First-principles data

Formula; Case; Method; Remark; Isotropic C-13 HFC of the atom with the most spin, q = -1 [MHz]
C at an interstitial site near the interface between (11-20)-oriented 4H-SiC and its SiO2 overlayer; 0.7 Å into the amorphous SiO2 from interface 2, bonded to 1 C + 1 O at charge +2, bonded to 1 C + 1 O + 1 Si at charge -2; hybrid DFT (HSE06); "one site in one model; this method missed its lab check"; 76.9